Simulation summary

compound	symmetry	case	functional	remark	result
monoclinic Ga$_{2}$Al$_{3}$O$_{8}$	C2/m, no. 12	(111) slab	r2SCAN	on (111), nearest to O	kinetic barrier to dissociation of surface-bound CH$_{4}$ with the r2SCAN meta-GGA 0.28 eV; activation barrier E$_{a}$ for dissociative adsorption of CH$_{4}$(g) calculated with the r2SCAN functional 0.175 eV; transition-state energy E$_{TS}$ for dissociative adsorption of CH$_{4}$ (r²SCAN) 0.18 eV
orthorhombic NaGe$_{2}$N$_{3}$	Cmc2$_{1}$, no. 36	neutral vacant nitrogen site	r2SCAN	-	M$_{tot}$(with vacancy) − M$_{tot}$(pristine) 1 Bohr magnetons